crystal; system; theory; remark; charge state of lowest formation energy over the whole Si band gap [e]
missing O atom near the interface of a SiO₂ film on Si(111); 0.6 Å into the amorphous SiO2 from interface 1, at a site bonded to 2 Si; TASK; "one site in one model; shallow levels aren't counted"; 0.00